{"compound": "alpha-cristobalite SiO2 (101) surface, single silanol coverage 4.9 /nm²", "system": "reaction O-Fe(C5H5)* + H2O + H2O → O-Fe(OH)* + CpH + H2O (co-reactant's ligand exchange; following O-H* + FeCp2 → O-Fe(C5H5)* + CpH; the grafted Fe is bonded to one O and one OH of the surface), 1.63 nm² simulation cell", "method": "r²SCAN+rVV10", "length of the longest of 5 scissile Fe–C bonds in the TS geometry [angstrom]": 2.87, "lower bound on the imaginary frequency of the transition state [cm⁻¹]": 886}